First-principles data

| formula | space group | method | volume [Å³/atom] |
|---|---|---|---|
| trigonal CsZr$_3$CoP$_2$Se$_2$ | P3m1, #156 | r²SCAN | 21.2 |